When a neutral vacancy on the F sublattice (VF) in orthorhombic Ca3SnF2 (Cmcm) (24-atom cell, from the pure elements) is calculated with HSE06 (remark: doubtful: it includes the strain energy of another functional's geometry), the defect formation energy is 6.48 eV.

When a neutral As-on-P antisite in In2Ga2PAs3 (Fmm2) (32-atom cell, from the pure elements) is calculated with HSE06 (remark: doubtful: it includes the strain energy of another functional's geometry), the defect formation energy is 0.02 eV.

We ran SevenNet-0 (machine-learned potential) on a neutral vacancy on the Zr sublattice (VZr) in tetragonal Sc2HfZr4Ti (P4/mmm) (32-atom cell, from the pure elements) and found that its defect formation energy is 1.66 eV.

When a neutral vacancy on the O sublattice (VO) (site 3 of 4) in monoclinic MgCu2P2O8 (C2) (52-atom cell, from the pure elements) is calculated with r2SCAN+D3(BJ) (remark: doubtful: it includes the strain energy of another functional's geometry), the defect formation energy is 3.88 eV.